{"compound": "Li4NCl", "space_group": "R-3m", "method": "r2SCAN shifted to the HSE06 gap", "direct absorption onset at α = 1 μm⁻¹ [eV]": 3.08, "computed offset of the absorption onset above the band gap [eV]": 0.25, "direct absorption onset at α = 10 μm⁻¹ [eV]": 3.83, "absorption coefficient at 589 nm from direct transitions [per μm]": 0.00, "ideal PCE at 0.5 μm absorber thickness (direct transitions only) [%]": 3.2}